Computed values

Al4 As5 Ga1 in I-4, No. 82, neutral As vacancy (V_As) (next to 3 Al and 1 Ga), 30-atom host supercell, chemical potentials taken from the elemental phases by GGA-PBE (remark: doubtful: it includes the strain energy of another functional's geometry) → formation energy 3.56 eV
Hf3 S1 Se7 Zr1 in Cm, No. 8, atomically thin sheet, 2 ML by PET-MAD-S 1.6+D3(BJ) (machine-learned potential) → cleavage energy 0.34 J/m2